First-principles data

crystal & case & method & remark & permeation activation energy E$_{P}$ (maximum along the most favorable pathway through the glass, measured from the free gas) [eV] & percolation barrier for diffusion through the glass, measured from the deepest site [eV] \\
\hline
amorphous SiO2 of ordinary density, built by bond switching & one Kr atom, at one cell's bottleneck, in a ring of 7 Si and 7 O atoms, centred 2.27 Å from the nearest atom of the undisturbed glass, closest contact Kr to O 2.65 Å & r²SCAN on r²SCAN+rVV10 geometries & the same calculation in r2SCAN+rVV10 missed its lab check on average over such films; the glass is a bond-switching model & 1.64 & 1.74 \\